Compound & System & Theory & Remark & Result \\
\hline
amorphous mixed oxide of indium, gallium and zinc in the atomic proportions 5:1:6 & O atom (bonded to 2 In and 1 Zn; 2.03 Å from the defect) at interstitial H (charge -1; as a hydroxyl; nearest metals Zn at 2.4 Å, Ga at 2.5 Å, Zn at 2.6 Å, In at 2.8 Å and In at 3.0 Å) & HSE06 on r2SCAN geometries & such values missed their lab check; a learned potential made the glass; it may ionize in a larger cell; metals trap two of the electrons, and in HSE06 such forms are almost never as stable as charge +1 & quadrupole coupling C_Q of ¹⁷O 4.22 MHz \\
gaseous NbI2 & name: niobium diiodide & r2SCAN-D4//ωB97X-D3(BJ) & the doublet is spin-contaminated, so the true gap may differ much & electronic energy of the doublet relative to the quartet 0.53 eV \\